Simulation summary

Crystal  System  Functional  Remark  Binding energy (positive if bound) relative to a free NH2 radical (Fermi level at the CBM of Al0.25Ga0.75N) [eV]
a Ga dangling bond (backed by three N) with added NH2 near the interface of Si3N4 on the polar faces of Al0.25Ga0.75N  0.6 Å into the Al0.25Ga0.75N from interface 1, the metal face, (0001), of Al0.25Ga0.75N against Si3N4  r2SCAN  one site in one model; the defect moves or rebonds away from this site; the site was built around H, so may be tight; a lower structure may be missing; the passivant also bonds to other atoms; its depth differs with its charge; not checked against measurements  3.55